First-principles data

compound  space group  system  method  remark  result
scheelite-type hafnium germanate  -  (001) slab, 5.3 Å thick film  HSE06@PBE  -  EA 3.7 eV
HfTaTe$_4$  P2/m  sheet, 1 monolayer  r2SCAN+D3(BJ)  -  calculated E$_g$ 0.0 eV
ordered NaCl$_{0.6}$Br$_{0.4}$  C2/m  -  PBEsol  without LO-TO splitting  highest Γ-point phonon frequency 188 1/cm
HfTa2C3  -  (001) film, about 10 Å thick ({110} on the underlying cubic axes)  r²SCAN  -  average DOS within approximately ±0.2 eV of the Fermi level 0.342 states/eV per atom